Calculations on B2 ScZn (Pm-3m) with DFT (PBEsol) yield an electron-phonon coupling constant λ of 0.326 and an electronic MFP λe (T = 300 K) of 4.471 nm.
Calculations on BaCuAs2 (Cmcm) (on the lattice of BaPdAs2) with r2SCAN meta-GGA yield a lowest zone-center optical phonon frequency (negative if imaginary) of 63.84 cm-1.
Calculations on NaRbS (P42/mmc) with PBEsol+D3 yield an electron effective mass m* of 0.31 m₀.
With M08-SO, we obtain for AlRbCs2Cl6 (Fm-3m, no. 225) a calculated minimum direct energy gap of 8.111 eV.
Calculations on Ru2LaSiGeN (I4mm, no. 107) with PET-OMat-S (machine-learned potential) yield an atomic volume of 16.9 A^3/atom.
With r2SCAN meta-GGA, we obtain for Si7C (P-4m2, no. 115) (under 10 GPa) a lattice constant a of 3.554 angstrom, a cell parameter along the c axis of 10.18 angstrom, a density ρ of 2.695 g cm⁻³, a nearest-neighbor distance averaged over all atoms of 2.159 angstrom, a shortest bond length from C to its first coordination sphere of 2.011 angstrom and a longest C–neighbour distance in the first coordination sphere of 2.011 angstrom.
With PET-OMat-S (machine-learned potential), we obtain for Zn5Tl2S8 (I-4m2) a K0 of 48 GPa.
Calculations on AlLaCl6 (Fm-3m, no. 225) with DFT (PBEsol) yield a formation energy of -1.88 eV/atom.